amorphous oxide with a metal composition of In:Ga:Zn = 3:2:1, O atom (bonded to 3 In; to 3 In and 1 Ga without the defect; 3.63 Å from the defect) at an O vacancy (charge +2; the missing O was bonded to 2 In and 1 Ga; nearest metals In at 2.2 Å, Ga at 2.3 Å, In at 2.6 Å, In at 3.0 Å and Ga at 3.4 Å) / HSE06 on r²SCAN geometries (remark: such values missed their lab check; a learned potential made the glass; the sign means little, as η is near 1) / C_Q(¹⁷O) 4.68 MHz
LaPdO3 (Pnma), r2SCAN structure, axes c < a < b / DFT (PBEsol) / (ρ₀λ)_a, constant mean free path 13.8 ×10⁻¹⁶ Ω m² / resistivity–mean free path product for transport along b, constant-λ approximation 47.6 ×10⁻¹⁶ Ω m² / resistivity–mean free path product for transport along c, constant-λ approximation 15.3 ×10⁻¹⁶ Ω m² / ρλ product (constant mean free path, from the direction-averaged conductivity) 18.9 ×10⁻¹⁶ Ω m²
one N atom replacing one O atom in amorphous In-Ga oxide (In:Ga atomic ratio 2:1), mean over 3 sites with 4 In around the replaced O / HSE06 hybrid DFT (remark: a learned potential made the glass; not checked against measurements, and a related check on crystals missed; a single hole may be bound too weakly) / donor ionization energy (+/0) 0.52 eV / trap depth Ec − Et (0/−) 0.72 eV / trap level Et − Ev (+/0) 1.94 eV / acceptor ionization energy (0/−) 1.73 eV
3C-SiC:Al (F-43m, 0.926% of C sites, [Al] = 4.5×10²⁰ cm⁻³), regularly spaced neutral dopants, constrained to the pristine r2SCAN cell, no SO coupling / r2SCAN meta-GGA (remark: not checked against measurements) / spin magnetic moment per dopant atom 1 μB / local magnetization on Al 0.13 μB / magnetic moment on the nearest neighbors of Al 0.19 μB
TiN(111) capped by 1 ML O in the next-layer N positions, with one in three O bearing H, reaction Mo(cht)(CO)3 → Mo(cht)(CO)2* + CO (Mo(cht)(CO)3 = tricarbonyl(cycloheptatriene)molybdenum), 0.93 nm² supercell, gas pressure 10 Pa / transition-state theory on rev-vdW-DF2//r²SCAN+rVV10 (remark: not checked against measurements) / −kB d ln k_des/d(1/T) of the gaseous product at 250 °C 0.19 eV / log10(k_des/s⁻¹) of the gaseous product at 250 °C 12.7
Cl-covered Si(001)-2×1, reaction SiH2(g) + Cl* → SiH2Cl* (insertion in a surface bond) at a surface Ge atom next to Si, 2.36 nm² cell / transition-state theory on rev-vdW-DF2//r²SCAN+rVV10 (remark: not checked against measurements; a higher saddle may lie on the way; a lower path may exist) / log₁₀ of the first-order rate constant for reaction from the adsorbed state, in s⁻¹, at 400 °C 5.0 / log₁₀ of the first-order rate constant for reaction from the adsorbed state, in s⁻¹, at 600 °C 6.8 / log₁₀ of the first-order rate constant for reaction from the adsorbed state, in s⁻¹, at 800 °C 7.9 / log₁₀ of the first-order rate constant for reaction from the adsorbed state, in s⁻¹, at 1000 °C 8.7
gas-phase ion-pair formation e⁻ + MoCl2(NMe2) → MoCl(NMe2)⁺ + Cl⁻ + e⁻ / r²SCAN-D4//ωB97X-D3(BJ) (remark: not checked against measurements) / thermodynamic energy threshold E_thr at 0 K 7.57 eV
δ-Al3Pd2 (No. 164) / rev-vdW-DF2 / mean atomic volume 16.1 Å³/atom
amorphous In-Zn-O with In:Zn = 1:1, In atom (neighbours O at 2.11, 2.16, 2.26, 2.30 and 2.38 Å; H at 1.86 Å; nearest metal Zn at 3.18 Å; 1.86 Å from the defect) at an O vacancy holding one H (charge +1; as H on metal; the missing O was bonded to 4 In; nearest metals In at 2.1 Å, In at 2.2 Å, In at 2.8 Å, Zn at 3.2 Å and In at 3.2 Å) / HSE06 on r²SCAN geometries (remark: such values missed their lab check, which had only other elements; a learned potential made the glass; includes a lasting rearrangement of the glass) / C_Q(¹¹⁵In) -259 MHz / EFG tensor asymmetry 0.80
amorphous Si3N4 with surface densities of 4.3 NH2 and 4.3 NH per nm², reaction [C5H7O2]* + Ru(dmbd)(CO)3 → [C5H7O2]Ru(dmbd)(CO)2* + CO (Ru(dmbd)(CO)3 = tricarbonyl(2,3-dimethylbutadiene)ruthenium) at a full inhibitor layer of acetylacetone (enol) (bound by Hacac + NH2* → C5H7O2* + NH3; 3.4 per nm²), less one molecule per cell,, 1.16 nm² supercell, gas pressure 10 Pa / transition-state theory on HSE06-D3(BJ)//r²SCAN+rVV10 (remark: not checked against measurements; an unconfirmed saddle; its edge-sharing tetrahedra may be unusually reactive; one patch of a glass that a learned potential made; the slab has a lower form; with estimated vibrations) / log10 of the site-normalized net reaction rate in s⁻¹ at 150 °C, with competing channels neglected -15.4 / log10 of the site-normalized net reaction rate in s⁻¹ at 250 °C, with competing channels neglected -12.5 / log10 of the site-normalized net reaction rate in s⁻¹ at 350 °C, with competing channels neglected -10.5
Al(hfac)(CH3)2 adsorbed on Cu(111), hfac: hexafluoroacetylacetonate / optB88-vdW//rev-vdW-DF2 (remark: the same calculation in rev-vdW-DF2 missed its lab check) / adsorbate binding energy (negative = attractive) -0.82 eV / formation energy relative to Al(s), CH4(g), H2O(g), HF(g) and H2(g) 7.84 eV
InGaZnO4 in the amorphous state, O atom (neighbours Ga at 1.84 Å (which has 3 O), Zn at 1.95 Å (5 O), Zn at 1.98 Å (5 O); 2.53 Å from the defect) at an O vacancy (charge 0; the missing O was bonded to 1 In, 1 Ga and 2 Zn; nearest metals Ga at 1.5 Å, Zn at 1.7 Å, In at 2.3 Å, Zn at 2.6 Å and Zn at 3.3 Å), broadened by 1 eV, energy scale aligned to the experimental peak of ZnO / r²SCAN with half a core hole (remark: such values missed their lab check; a learned potential made the glass) / O K-edge XANES onset energy at σ = 0.25 Mb 531.29 eV / O K-edge XAS centroid (528–548 eV) 538.94 eV / energy of the 1st of 4 peaks in the oxygen K-edge X-ray absorption spectrum 534.6 eV / energy position of oxygen K-edge XANES peak 2 of 4 537.7 eV / O K-edge absorption peak energy (3rd of 4 peaks) 541.3 eV / E_peak (O K-edge XAS, peak 4 of 4) 546.2 eV
the reaction CH3CHCH* → CH3CCH* + H* on Al/Ir-terminated IrAl(110) / optB88-vdW//rev-vdW-DF2 (remark: not checked against measurements) / reaction energy for separately adsorbed reactants and products -0.57 eV
a-SiO2 terminated by OH at an areal density of 4.1 nm⁻², band of the rock of CH3 bonded to Si (mixed with the symmetric Si-O stretch of O bonded to two Si; the 2nd highest in wavenumber of 3 such; 2 modes per cell) at the reacting site after the step O-H* + O-SiMe2(NMe2)* → (O)2SiMe2* + HNMe2 (earlier: SiMe2(NMe2)2 binds at O-H and loses NMe2 as HNMe2), 1.5 nm² surface cell / rev-vdW-DF2 (remark: such values missed their lab check in r2SCAN+rVV10; one small patch, and a learned potential made the glass; the product may have lower forms) / intensity-weighted band center in the harmonic approximation 743 cm^-1
gas-phase dissociation Ir(MeCp)(C4H6) → Ir(C4H6) + MeCp, ligand: butadiene / B2GP-PLYP-D3(BJ)//ωB97X-D3(BJ) (remark: not checked against measurements) / dissociation energy at 0 K 5.75 eV
P42/nmc tetragonal Hf0.5Zr0.5O2 containing 6.25% carbon on the metal sites, fully relaxed Hf15Zr15C2O64 supercell, one special quasi-random structure / r²SCAN+rVV10 (remark: not checked against measurements; the tetragonal cell is distorted, and is tetragonal only on average) / arithmetic mean of the Voigt and Reuss bulk moduli 192 GPa / G_VRH 65 GPa
amorphous oxide with a metal composition of In:Ga:Zn = 1:1:4, H on metal at interstitial H (charge -1) / LAK on r²SCAN geometries (remark: such values missed their lab check, which had only other elements; a learned potential made the glass; some sites include a lasting rearrangement of the glass; most sites probably have a lower form) / arithmetic mean of the ²H C_Q magnitudes at 16 sites 0.062 MHz / min abs(C_Q) for ²H over 16 sites 0.034 MHz / maximum magnitude of the ²H quadrupolar coupling constant C_Q over 16 sites 0.087 MHz / standard deviation (1σ) of the magnitude of the ²H quadrupolar coupling constant C_Q over 16 sites 0.016 MHz / size of the quadrupole coupling C_Q of ²H (mean over the 3 sites where it's bonded to 1 In and 1 Zn) 0.058 MHz / size of the quadrupole coupling C_Q of ²H (mean over the 6 sites where it's bonded to 2 Zn) 0.054 MHz
free pair of neutral nitrogen and cobalt atoms, spin treatment: unrestricted, state: lowest found / scalar-relativistic r²SCAN / 2M_S at R = 0.125 Å 2 / 2M_S at R = 0.15 Å 2 / 2M_S at R = 0.2 Å 2 / 2M_S at R = 0.25 Å 2 / 2M_S at R = 0.3 Å 2 / 2M_S at R = 0.35 Å 2
adsorbed HBr on bare Ru(0001), non-dissociative adsorption, θ = 0.99 nm⁻² / r²SCAN+rVV10 (remark: this method missed its lab check; at best metastable, as a reacted form is lower in r2SCAN+rVV10) / electronic adsorption energy ΔE_ads, exothermic negative -0.59 eV
anatase TiO2 with 2 Sn for Ti in 8 formula units, one quasi-random cell, stress-free, space group C2/m / DFT (PBEsol) (remark: not checked against measurements) / computed VBM–CBM gap 2.27 eV
TiBr2 (No. 164) / rev-vdW-DF2 (remark: not checked against measurements; has imaginary modes; open d shells are described poorly without a U) / harmonic formation free energy at 200 °C relative to solid Ti and gaseous Br2 at 1 bar -1.006 eV/atom / harmonic formation free energy at 300 °C relative to solid Ti and gaseous Br2 at 1 bar -0.951 eV/atom / harmonic formation free energy at 400 °C relative to solid Ti and gaseous Br2 at 1 bar -0.897 eV/atom
tetragonal (P42/nmc) HfO2 with Eu on 6.25% of the cation sites and compensating vacancies on 1.56% of the O sites, stress-free, one quasi-random Hf30Eu2O63 cell / HSE06 hybrid DFT (remark: the same calculation in r2SCAN+rVV10 missed its lab check; the tetragonal cell is distorted, and is tetragonal only on average; the cell is held, and may deform if free) / mean static relative permittivity at constant strain 34.8 / lowest principal clamped static permittivity ε^S 22.1 / intermediate principal value of the clamped static dielectric tensor 36.7 / highest principal static relative permittivity at constant strain 45.7
free pair of neutral rubidium and silver atoms, lowest electronic state found, relative to the separated-atom limit / scalar-relativistic LDA (remark: not checked against measurements) / pair interaction energy at an interatomic distance of 2.2 Å -0.435 eV / pair interaction energy at an interatomic distance of 2.4 Å -1.337 eV / pair interaction energy at an interatomic distance of 2.6 Å -1.777 eV
gas-phase dissociative ionization e⁻ + Co(tBu-dad) → Co⁺ + tBu-dad + 2 e⁻, tBu-dad: 1,4-di-tert-butyl-1,4-diazabutadiene / ωB97M-V//ωB97X-D3(BJ) (remark: not checked against measurements; a ground state's spin is unsure) / thermodynamic energy threshold E_thr at 0 K 9.35 eV